Relaxed structures from a DFT study of NH2 adsorbed on β-Si3N4(0001) with 6.0 Si-H and 6.0 NH per nm²

They can include metastable forms and reference structures, such as a clean host or a free molecule. Learned potentials proposed many of the starting structures, and made any amorphous part.

A slab (H38N61Si45, net moment 1 μB), relaxed in r2SCAN+rVV10 with the first 60 atoms held:
144
Lattice="13.1581 0 0 -6.5791 11.3953 0 0 0 25" pbc="T T F"
H 10.907 0.976 5
H 6.859 1.361 5
H 1.971 1.461 5
H 4.328 4.775 5
H 0.28 5.159 5
H 8.55 5.26 5
H -2.251 8.573 5
H 6.859 8.957 5
H 1.971 9.058 5
H 4.546 1.866 5.36
H -0.657 2.727 5.36
H 9.268 3.005 5.359
H -2.033 5.664 5.36
H 5.922 6.525 5.36
H 2.689 6.803 5.359
H 4.546 9.463 5.36
H -0.657 10.323 5.36
H -3.89 10.602 5.359
N 8.772 0 6.197
Si 10.487 0.212 6.197
Si 7.731 1.379 6.197
Si 1.52 2.207 6.197
N -0.203 2.392 6.197
N 4.609 2.426 6.197
N 8.752 2.779 6.197
N 2.193 3.798 6.197
Si 3.908 4.011 6.197
Si 1.152 5.177 6.197
Si 8.099 6.006 6.197
N -1.97 6.225 6.197
N 6.376 6.191 6.197
N 2.173 6.577 6.197
N -4.386 7.597 6.197
Si -2.672 7.809 6.197
Si 7.731 8.975 6.197
Si 1.52 9.804 6.197
N -0.203 9.989 6.197
N 4.609 10.023 6.197
N -4.406 10.375 6.197
N 4.386 0 7.649
N 10.985 1.02 7.649
N 1.97 1.372 7.649
N 6.782 1.406 7.649
Si 5.059 1.591 7.649
Si -1.152 2.42 7.649
Si 9.251 3.586 7.649
N -2.193 3.799 7.649
N 4.406 4.818 7.649
N 0.203 5.205 7.649
N 8.549 5.171 7.649
Si -1.52 5.389 7.649
Si 5.427 6.218 7.649
Si 2.672 7.384 7.649
N 4.386 7.597 7.649
N -2.173 8.617 7.649
N 1.97 8.969 7.649
N 6.782 9.003 7.649
Si 5.059 9.188 7.649
Si -1.152 10.017 7.649
Si -3.908 11.183 7.649
Si 10.486 0.2 9.092
Si 7.739 1.384 9.094
Si 1.509 2.206 9.103
N -0.218 2.391 9.102
N 4.615 2.412 9.101
N 8.759 2.79 9.102
N 2.193 3.794 9.117
Si 3.91 3.998 9.094
Si 1.161 5.182 9.094
Si 8.088 6.012 9.094
N -1.962 6.212 9.104
N 6.361 6.195 9.103
N 2.182 6.588 9.104
N -4.386 7.599 9.113
Si -2.668 7.799 9.095
Si 7.74 8.986 9.094
Si 1.507 9.807 9.095
N -0.22 9.989 9.103
N 4.616 10.01 9.104
N -4.402 10.394 9.103
N 2.192 11.393 9.11
N 10.959 1.021 10.531
N 6.792 1.387 10.531
N 4.387 4.822 10.531
N 0.215 5.183 10.535
N 8.558 5.188 10.532
N -2.192 8.616 10.535
N 1.975 8.986 10.536
N 6.792 8.988 10.535
N 1.969 1.386 10.561
Si 5.078 1.593 10.567
Si -1.171 2.408 10.558
Si 9.238 3.601 10.565
Si -1.501 5.387 10.566
Si 5.417 6.206 10.567
Si 2.662 7.401 10.568
Si 5.076 9.19 10.569
Si -1.162 10.004 10.569
Si -3.915 11.196 10.571
N 4.384 0.002 10.676
N 10.96 3.801 10.674
N 4.385 7.6 10.684
N -0.158 2.376 11.94
N 4.615 2.494 11.948
N 8.697 2.741 11.949
Si 10.469 0.256 12.005
Si 7.695 1.35 12.01
Si 1.542 2.211 12.023
Si 3.905 4.047 12.003
Si 1.125 5.147 12.008
Si 8.139 5.989 12.008
N 6.434 6.165 11.951
N -1.969 6.285 11.953
N 2.121 6.54 11.952
Si -2.677 7.844 12.008
Si 7.707 8.932 12.003
Si 1.552 9.796 12.009
N -0.152 9.969 11.957
N 4.606 10.093 11.954
N -4.443 10.317 11.951
N 8.768 0.001 12.158
N 2.197 3.797 12.168
N -4.381 7.587 12.161
H 4.431 1.891 12.746
H -3.805 10.453 12.73
H -0.62 2.688 12.784
H 9.191 2.987 12.797
H -2.022 5.728 12.796
H 5.976 6.475 12.798
H 2.635 6.768 12.793
H 4.53 9.529 12.79
H -0.605 10.338 12.785
H 10.943 1.043 13.167
H 6.782 1.366 13.171
H 4.364 4.845 13.164
H 0.209 5.159 13.172
H 8.58 5.185 13.17
H -2.212 8.633 13.17
H 2.004 8.994 13.169
H 6.788 8.951 13.165
N 2.026 1.381 13.474
H 1.513 0.541 13.705
H 3.842 0.376 13.867
H 2.098 1.983 14.284
